First-principles data

PBEsol gives monoclinic RuPtRh$_2$Ni$_2$ (space group C2/m, No. 12) a mean separation ⟨d⟩ between rhodium and its 12 closest neighbors of 2.629 Å and a mean separation ⟨d⟩ between platinum and its 12 closest neighbors of 2.631 Å.
PBE gives orthorhombic Ru$_3$Rh (space group Imm2, No. 44) a mean separation ⟨d⟩ between rhodium and its 12 closest neighbors of 2.696 Å.